Calculated properties

DFT-r2SCAN run on cubic gallium arsenide (GaAs) in F-43m, 90-degree Shockley partial, Burgers vector 1/6⟨112⟩, line along ⟨110⟩, glide plane (111), core structure: glide set, with the double-period reconstruction, dipole array with cores 20 Å apart (remark: not checked against measurements) finished: shortest Ga-As bond length at the As core = 2.39 Å, max. Ga-As bond length, As core = 2.58 Å, d_As-As (As core) = 2.51 Å